First-principles data

a single In adatom at a close-packed step of fcc Co(100) | transition-state theory on RPBE (remark: the same calculation in r2SCAN+rVV10 missed its lab check on barriers) | on-terrace surface-diffusion hopping rate per path at 25 °C: 8.4e+08 s⁻¹ | on-terrace surface-diffusion hopping rate per path at 100 °C: 4e+09 s⁻¹ | on-terrace surface-diffusion hopping rate per path at 250 °C: 2.3e+10 s⁻¹ | on-terrace surface-diffusion hopping rate per path at 400 °C: 6.2e+10 s⁻¹
a single Au adatom at an A step (with a square microfacet) of Ag(111) | transition-state theory on r²SCAN+rVV10 (remark: this method missed its lab check on barriers; only a scale, as the barrier is under 3 kT) | on-terrace surface-diffusion hopping rate per path at 100 °C: 9.5e+10 s⁻¹ | on-terrace surface-diffusion hopping rate per path at 250 °C: 1.9e+11 s⁻¹ | on-terrace surface-diffusion hopping rate per path at 400 °C: 2.9e+11 s⁻¹
stepped Ta(110) surface with a single Nb adatom at a close-packed step | transition-state theory on r²SCAN+rVV10 with PBEsol's prefactor (remark: this method missed its lab check on barriers; the slab's magnetism may be an artefact) | on-terrace surface-diffusion hopping rate per path at 25 °C: 930000 s⁻¹ | on-terrace surface-diffusion hopping rate per path at 100 °C: 1.7e+07 s⁻¹ | on-terrace surface-diffusion hopping rate per path at 250 °C: 4.9e+08 s⁻¹ | on-terrace surface-diffusion hopping rate per path at 400 °C: 3.1e+09 s⁻¹
single Pd adatom at a triangular-microfacet step edge (B step) on the (0001) face of Hf | transition-state theory on r²SCAN+rVV10 with PBEsol's prefactor (remark: this method missed its lab check on barriers; the slab's magnetism may be an artefact) | on-terrace surface-diffusion hopping rate per path at 25 °C: 4.1e+08 s⁻¹ | on-terrace surface-diffusion hopping rate per path at 100 °C: 2.3e+09 s⁻¹ | on-terrace surface-diffusion hopping rate per path at 250 °C: 1.7e+10 s⁻¹ | on-terrace surface-diffusion hopping rate per path at 400 °C: 4.9e+10 s⁻¹